DFT results

Formula; Symmetry; Case; Method; Remark; Result
β-Si3N4(0001) with NH2 and NH coverages of 6.0 and 6.0 nm⁻²; -; "band of the antisymmetric deformation of CH3 bonded to N (mixed with the antisymmetric deformation of CH3 bonded to C; 2 modes per cell) at the reacting site after the step N-Hf(NH2)(NEtMe)2* + NH3 → N-Hf(NH2)2(NEtMe)* + HNEtMe (earlier: Hf(NEtMe)4 binds at N-H and loses NEtMe as HNEtMe, then NH3 replaces the grafted group's NEtMe with NH2, releasing HNEtMe), slab model with a cell area of 1.5 nm²"; r²SCAN+rVV10; "not checked against measurements; the product may have lower forms"; out-of-plane IR intensity per cell 1.2 km/mol
cubic gold; #225; solute Cd atoms; RPBE on r²SCAN geometries; the same calculation in r2SCAN missed its lab check on differences between solutes; activation energy for vacancy-mediated diffusion at equilibrium, referenced to the most stable site 0.69 eV
reaction 2 Ni(CH2CHCH2)Cp(g) + 31 Al(CH3)2Cl(g) → Ni2Al3(s) + 25/2 AlCp(g) + 31/2 Al(CH3)Cl2(g) + 97/2 H2(g); -; -; ωB97M(2) with measured sublimation enthalpies and rev-vdW-DF2's formation energy of the solid; the same calculation in ωB97M-V missed its lab check; reaction enthalpy at 298 K 33.54 eV
HF-mediated Si–O bond scission in the SiO2 model cluster Si(OH)3-OSi(OH)3 in water; -; etchant at 1 mol/L, no additional explicit waters, associative path; ωB97M-V/SMD//B3LYP-D4; this method missed its lab check; "in vacuo electronic energy contribution to the free energy of activation at 25 °C 64.3 kJ/mol; continuum solvation component of the Gibbs free energy barrier at 25 °C -16.9 kJ/mol; ΔZPVE term in ΔG‡ (25 °C) 12.4 kJ/mol; ΔH‡_thermal (25 °C, excl. ZPE) -5.2 kJ/mol; −TΔS contribution to ΔG‡ at 25 °C 39.0 kJ/mol"
unmodified tantalum (110); -; ordered monolayer of the sulfonic acid C18H38O3S (R-SO3H → RSO3* + ½ H2, R = octadecyl), 3.72 × 10¹⁴ molecules/cm², 2 per cell; optB88-vdW on rev-vdW-DF2 geometries; "not checked against measurements; noisy by about 0.05 eV"; work function of the bare surface 4.99 eV
O vacancy with added H near the amorphous HfO2/amorphous Al2O3 interface; -; d_int = 5.0 Å (in a-Al2O3, from interface #1); HSE06; "one site in one model; the passivant doesn't stay bonded at the defect"; "net magnetic moment (spin only) in charge state +2 1 Bohr magnetons; shortest bond length of the H atom, to O, charge state +2 0.961 angstrom; IAO charge on the hydrogen atom (q = +2) 0.36 e; largest Hirshfeld atomic magnetic moment, on Al, in charge state +2 0.28 Bohr magnetons"
Mo; Im-3m; Cu-O pair (Cu on Mo's site and interstitial O), 108-site supercell, 1.96 Å apart, sharing no host neighbours, O beside 5 Mo; r2SCAN; -; "relaxation volume change ΔV_rel on pairing -2.1 Å³; largest shift in position of any host atom 0.27 angstrom; Bader charge on Cu -0.22 e; d_min(Cu-Mo) 2.55 angstrom; Cu off-site displacement 0.51 angstrom; Bader charge on O -1.25 e"
amorphous InGaZnO_x (In/Ga/Zn molar ratio 4/1/1); -; "O atom (neighbours In at 2.14 Å (which has 5 O), In at 2.20 Å (6 O), In at 2.26 Å (6 O), In at 2.27 Å (5 O); 3.6 Å from the defect) at an O vacancy (charge +2; the missing O was bonded to 3 In; nearest metals In at 2.3 Å, In at 2.4 Å, In at 2.8 Å, In at 3.6 Å and In at 3.6 Å)"; LAK ΔSCF on r²SCAN geometries; "not checked against measurements; a learned potential made the glass; includes a lasting rearrangement of the glass; without the cell's charged background, about 0.2 eV higher per unit of positive charge"; O 1s core-level binding energy shift relative to the O average in the defect-free film 0.21 eV
intermediate of HCl-mediated Ti-N bond scission in TiF3-NHTi(OH)3 (cluster model of the surface oxide on Ti nitride) in water; -; "3 further explicit waters, etchant at 1 mol/L, its parts already together, a path on which the metal first binds the new group; at this point: with the bond whole and a new group other than water on the metal"; B3LYP-D4/C-PCM; -; titanium–nitrogen separation along the bond to the leaving group 2.172 angstrom
substitutional Pt on the Si site with added H near the SiO2/Si(001) interface; -; located in Si, interface 1 at a distance of 3.6 Å; r2SCAN; "one site in one model; this method missed its lab check"; "platinum-hydrogen bond length, charge state -1 1.651 angstrom; harmonic Pt–H stretching wavenumber in charge state -1 1895 cm-1; anharmonic Pt-H stretch LVM frequency, charge state -1 1834 cm-1; harmonic Pt-D stretch wavenumber at charge state -1 1344 cm-1; anharmonic ν(Pt-D), q = -1 1313 cm-1"
Si(100)-(2×1), with one H on each dimer atom; -; "band of the C-C stretch of CH2 bonded to C and Si (mixed with the C-C stretch of CH3 bonded to C; rock of CH3 bonded to C; the lower in wavenumber of 2 such; one mode per cell) at the reacting site after the step Si-H* + Si(nPr)Cl3 → Si-Si(nPr)Cl2* + HCl, 1.2 nm² cell"; PBEsol; the product may have lower forms; wave number (harmonic) 889 cm-1
cubic trinickel aluminide; #221; aluminum atoms randomly occupying nickel lattice sites, defect site fraction 5.8/100 overall, 8% on Ni sites, FM initial guess, static ions, mean over x, y and z, σ = σ_↑ + σ_↓; LDA + Kubo-Greenwood on PBEsol geometries; "the extrapolation to zero broadening is over 20% unsure; spin mixing could raise it; spin-orbit coupling, which is left out, would probably raise it; any ferromagnetism of this host is weak, and may not be real"; "residual (zero-temperature) resistivity 50.3 μΩ cm; specific residual resistivity of the defects ρ_0/c 8.7 μΩ cm per % of sites"